| Compound | Space group | Case | Theory | Result |
|---|---|---|---|---|
| Tl5SmTe4 | P-1 | - | r2SCAN+rVV10 | volume 33.4 Å³ per atom |
| CuPdPtS3 | Imm2, #44 | compare: mixture | DFT-PBE | volume in PBE 18.72 Å³ per atom; formation energy in PBE -0.328 eV per atom |
| ZrOSe | P2_13, #198 | - | DFT-HSE06 | calculated least direct gap 3.62 eV |
| CsCr2Cl6 | Fd-3m, #227 | - | DFT-PBE | magnetic moment 0.78 μB per atom |